Computed values

r²SCAN+rVV10 run on face-centered cubic Ag(100) grown on palmierite-type Ba3P2O8(0001), lattice match 2 (remark: this method failed a lab check: work of separation) finished: work of separation = 0.407 J/m²